First-principles data

* 1T-SiTe₂, Au_Si, 5.56% Au doping: BEEF-vdW mean density of states in a window of roughly ±0.4 eV centred on EF 0.421 states/eV per atom
* tetragonal CeNi₉Si₂ (I4₁/amd), Pt_Ni (12-fold site), 1 in every 18 substituted: PBEsol mean density of states in a window of roughly ±0.4 eV centred on EF 1.226 states/eV per atom
* tetragonal MgY₂Ag₅ (I4/mmm): r2SCAN mean density of states in a window of roughly ±0.4 eV centred on EF 0.498 states/eV per atom
* tetragonal MgNbZn₂ (P4/mmm), Mg_Nb⁰, 32-atom simulation cell: optPBE-vdW mean density of states in a window of roughly ±0.4 eV centred on EF 0.363 states/eV per atom
* tetragonal Au₉CuIn₂ (P4/mmm), Ag_Au (site 4 of 4), 1 in every 18 substituted: PBEsol mean density of states in a window of roughly ±0.4 eV centred on EF 0.320 states/eV per atom
* LaPdCd (P31m): MS-PBEl mean density of states in a window of roughly ±0.4 eV centred on EF 0.689 states/eV per atom
* Zr3RhGa5 (P31m): HSE06 mean density of states in a window of roughly ±0.4 eV centred on EF 0.309 states/eV per atom
* Ba2SbTe5 (I4mm): optB88-vdW mean density of states in a window of roughly ±0.4 eV centred on EF 0.261 states/eV per atom
* orthorhombic TiMo₃Te₈ (Pmm2), Sb_Te (site 3 of 4), 1 in every 16 substituted: HSE12 mean density of states in a window of roughly ±0.4 eV centred on EF 0.209 states/eV per atom
* Ta3Mo (Fm-3m): r²SCAN+rVV10 mean density of states in a window of roughly ±0.4 eV centred on EF 1.078 states/eV per atom
* Ti₃AlC₂ MAX phase, B_C, 1 in every 16 substituted: r²SCAN+SOC mean density of states in a window of roughly ±0.4 eV centred on EF 0.305 states/eV per atom
* PdAu14In (Amm2), neutral H interstitial, 32-atom cell: LDA mean density of states in a window of roughly ±0.4 eV centred on EF 0.285 states/eV per atom
* monoclinic Co₄CuAl₅ (C2/m): MS1 mean density of states in a window of roughly ±0.4 eV centred on EF 0.507 states/eV per atom
* NbWS₂Te₂, ultrathin sheet: r2SCAN mean density of states in a window of roughly ±0.4 eV centred on EF 0.510 states/eV per atom
* monoclinic HfZrTaTe₆ (Cm): rMGGAC mean density of states in a window of roughly ±0.4 eV centred on EF 0.411 states/eV per atom
* hexagonal Y₂CuAs₂ (P6₃/mmc): r2SCAN mean density of states in a window of roughly ±0.4 eV centred on EF 0.302 states/eV per atom